Calculated properties

r²SCAN run on CeIr2Be2 (103) surface in #139 finished: surface energy = 1.5 J/m^2
r²SCAN run on RbAc2Ag5Sn (0001) surface in #187, same orientation, cut at a different position finished: surface energy = 0.4 J/m^2
r2SCAN+rVV10 run on CsRaBaPt in P3m1, (0001) surface finished: surface energy = 0.2 J/m^2
r2SCAN+rVV10 run on Pt5GaP in P4/mmm, (112) surface finished: surface energy = 1.8 J/m^2